Computed values

Q: What does DD-PBE0 on HSE06 geometries give for C on Si's site next to P on Si's site in β-Si3N4 (P63/m) (charge 0, spin 1/2, about C1 symmetry, nucleus: Si with 4 N at 1.75 to 1.78 Å, 2.99 Å from the atom with the most spin)?
A: The ∫(ρ↑ − ρ↓) dV over the atom's Voronoi cell is 0.024 electrons.

Task: estimate the r2SCAN on HSE06 geometries result for a F–O defect pair (F_{i}–O_{i}) in Si (silicon) (charge 0, spin 1/2, about Cs symmetry, nucleus: Si with 4 Si at 2.31 to 2.37 Å and 1 F at 2.49 Å, 2.33 Å from the atom with the most spin) (remark: this charge is never the stable one).
Answer: ∫(ρ↑ − ρ↓) dV over the atom's Voronoi cell 0.027 electrons

Task: estimate the HSE06 result for interstitial Si in 3C-SiC (F-43m) (3C polytype, charge +1, spin 1/2, about Cs symmetry, nucleus: Si with 3 C at 1.77 to 1.98 Å and 4 Si at 2.14 to 2.39 Å, part of the defect, 2.14 Å from the atom with the most spin) (remark: this charge is never the stable one; the state is in doubt).
Answer: ∫(ρ↑ − ρ↓) dV over the atom's Voronoi cell 0.021 electrons, spin-up minus spin-down s occupation in the atom's PAW sphere 0.003 electrons, site-projected net spin of p character (PAW sphere) 0.008 electrons and d contribution to the site's PAW-sphere spin magnetisation 0.004 electrons

Task: estimate the HSE06 result for a F–P defect pair (F_{O}–P_{Si}) in low quartz (silica) (charge -1, spin 1/2, about C1 symmetry, nucleus: F with 1 Si at 1.69 Å, part of the defect, 2.64 Å from the atom with the most spin) (remark: this charge is never the stable one).
Answer: ∫(ρ↑ − ρ↓) dV over the atom's Voronoi cell 0.042 electrons, spin-up minus spin-down s occupation in the atom's PAW sphere 0.002 electrons and site-projected net spin of p character (PAW sphere) 0.025 electrons

Q: What does r2SCAN on HSE06 geometries give for interstitial O (O_{i}) in m-hafnia (charge +1, spin 1/2, about C1 symmetry, nucleus: Hf with 8 O at 2.04 to 2.77 Å, 2.77 Å from the atom with the most spin)?
A: The ∫(ρ↑ − ρ↓) dV over the atom's Voronoi cell is -0.002 electrons.